{"compound": "RhCuSi (rhodium copper silicide)", "space_group": "P4/nmm, no. 129", "method": "r2SCAN", "bulk resistivity times mean free path along the axis where the product is largest [×10⁻¹⁶ Ω m²]": 32.3}
{"compound": "CuZnSe2", "space_group": "P3m1", "method": "r2SCAN", "bulk resistivity times mean free path along the axis where the product is largest [×10⁻¹⁶ Ω m²]": 32.1}
{"compound": "CaPdCuAs2 (calcium palladium copper arsenide)", "space_group": "I-4m2, no. 119", "method": "r2SCAN", "bulk resistivity times mean free path along the axis where the product is largest [×10⁻¹⁶ Ω m²]": 20.7}
{"compound": "La2CoPdN", "space_group": "P4/mmm", "method": "r2SCAN", "bulk resistivity times mean free path along the axis where the product is largest [×10⁻¹⁶ Ω m²]": 27.8}
{"compound": "FeRuSb4 (iron ruthenium antimonide)", "space_group": "P2/m, no. 10", "method": "r2SCAN", "bulk resistivity times mean free path along the axis where the product is largest [×10⁻¹⁶ Ω m²]": 89.1}
{"compound": "intermetallic BaYAg10", "space_group": "Pmmm, no. 47", "method": "r2SCAN", "bulk resistivity times mean free path along the axis where the product is largest [×10⁻¹⁶ Ω m²]": 23.6}
{"compound": "intermetallic PrGa6", "space_group": "P4/nbm, no. 125", "method": "r2SCAN", "bulk resistivity times mean free path along the axis where the product is largest [×10⁻¹⁶ Ω m²]": 68.5}
{"compound": "Ca3Ag4Au4", "space_group": "Immm", "method": "r2SCAN", "bulk resistivity times mean free path along the axis where the product is largest [×10⁻¹⁶ Ω m²]": 24.4}
{"compound": "ZrW4Mo5", "space_group": "P4/mmm", "method": "r2SCAN", "bulk resistivity times mean free path along the axis where the product is largest [×10⁻¹⁶ Ω m²]": 17.6}
{"compound": "intermetallic Mg2PtAu4", "space_group": "I4/mmm, no. 139", "method": "r2SCAN", "bulk resistivity times mean free path along the axis where the product is largest [×10⁻¹⁶ Ω m²]": 54.0}
{"compound": "ordered LaNi2As1.5P0.5", "space_group": "P-4m2, no. 115", "method": "r2SCAN", "bulk resistivity times mean free path along the axis where the product is largest [×10⁻¹⁶ Ω m²]": 39.5}
{"compound": "intermetallic CuAu5Ga2", "space_group": "Pbam, no. 55", "method": "r2SCAN", "bulk resistivity times mean free path along the axis where the product is largest [×10⁻¹⁶ Ω m²]": 20.9}
{"compound": "Zr2PdSi2 (zirconium palladium silicide)", "space_group": "C2/m, no. 12", "method": "r2SCAN", "bulk resistivity times mean free path along the axis where the product is largest [×10⁻¹⁶ Ω m²]": 29.5}
{"compound": "Mg2Pd8Si (magnesium palladium silicide)", "space_group": "Immm, no. 71", "method": "r2SCAN", "bulk resistivity times mean free path along the axis where the product is largest [×10⁻¹⁶ Ω m²]": 18.8}
{"compound": "ordered Ba0.5Ca0.5AgZn", "space_group": "P-3m1, no. 164", "method": "r2SCAN", "bulk resistivity times mean free path along the axis where the product is largest [×10⁻¹⁶ Ω m²]": 40.0}
{"compound": "MgSb3 (magnesium antimonide)", "space_group": "Cmcm, no. 63", "method": "r²SCAN+rVV10", "bulk resistivity times mean free path along the axis where the product is largest [×10⁻¹⁶ Ω m²]": 33.4}